Calculated properties

- gaseous Co(acac)2, acac: acetylacetonate: ωB97M-V//PBE0-D3(BJ) energy of the doublet relative to the quartet 42.2 kJ/mol
- gaseous Co(acnac)2, acnac: 4-methylamino-3-penten-2-onato: ωB97M(2)//PBE0-D3(BJ) (remark: a ground state's spin is unsure) energy of the doublet relative to the quartet -7.0 kJ/mol
- gaseous Co(iPr-amd)2, iPr-amd: N,N'-diisopropylacetamidinato: PBE0-D3(BJ) energy of the doublet relative to the quartet 60.4 kJ/mol
- gaseous Co(NH2NH)(tmeda)Cl, tmeda: tetramethylethylenediamine: PBE0-D3(BJ)//ωB97X-D3(BJ) energy of the doublet relative to the quartet 43.0 kJ/mol
- gaseous Ir(C2H5)F5: ωB97M-V//ωB97X-D3(BJ) (remark: strong spin-orbit coupling is left out) energy of the doublet relative to the quartet 2.4 kJ/mol
- gaseous Co(Me-amd)2, Me-amd: N,N'-dimethylacetamidinato: PBE0-D3(BJ) (remark: a ground state's spin is unsure) energy of the doublet relative to the quartet 25.1 kJ/mol
- gaseous RhClF5: PW6B95-D3(BJ)//ωB97X-D3(BJ) (remark: the doublet is spin-contaminated, so the true gap may be twice this) energy of the doublet relative to the quartet 16.0 kJ/mol
- gaseous IrCl4: PBE0-D3(BJ) (remark: a ground state's spin is unsure) energy of the doublet relative to the quartet 28.3 kJ/mol
- gaseous Ir(HCOO)F5: r²SCAN-D4//ωB97X-D3(BJ) (remark: the doublet is spin-contaminated, so the true gap may be twice this; strong spin-orbit coupling is left out) energy of the doublet relative to the quartet 8.4 kJ/mol
- gaseous RhHF5: ωB97M-V//ωB97X-D3(BJ) (remark: the doublet is spin-contaminated, so the true gap may be twice this; a species has a lower, rearranged form) energy of the doublet relative to the quartet 28.7 kJ/mol
- gaseous Co(SiH2Cl)Cl: PW6B95-D3(BJ)//ωB97X-D3(BJ) energy of the doublet relative to the quartet 21.4 kJ/mol
- gaseous Mo(Me-amd)3, Me-amd: N,N'-dimethylacetamidinato: r²SCAN-D4//PBE0-D3(BJ) energy of the doublet relative to the quartet 51.0 kJ/mol
- gaseous Co(triaz)2, triaz: 1,3-diisopropyltriazenido: ωB97M-V//PBE0-D3(BJ) (remark: a ground state's spin is unsure) energy of the doublet relative to the quartet 23.8 kJ/mol
- gaseous Co(hfac)2, hfac: hexafluoroacetylacetonato: r²SCAN-D4//PBE0-D3(BJ) energy of the doublet relative to the quartet 17.7 kJ/mol
- gaseous Ir(CH3CH(CH3)O)F5: ωB97M-V//ωB97X-D3(BJ) (remark: the doublet is spin-contaminated, so the true gap may be twice this; strong spin-orbit coupling is left out) energy of the doublet relative to the quartet 32.8 kJ/mol
- gaseous Co(NH2NH)(acac), acac: acetylacetonate: r²SCAN-D4//ωB97X-D3(BJ) (remark: a ground state's spin is unsure) energy of the doublet relative to the quartet -23.3 kJ/mol
- gaseous IrF5I: r²SCAN-D4//ωB97X-D3(BJ) (remark: the doublet is spin-contaminated, so the true gap may be twice this; strong spin-orbit coupling is left out) energy of the doublet relative to the quartet 40.8 kJ/mol
- gaseous Co(OAc)2: PBE0-D3(BJ) energy of the doublet relative to the quartet 49.6 kJ/mol
- gaseous ReBr4: ωB97M-V//PBE0-D3(BJ) (remark: a ground state's spin is unsure) energy of the doublet relative to the quartet 19.8 kJ/mol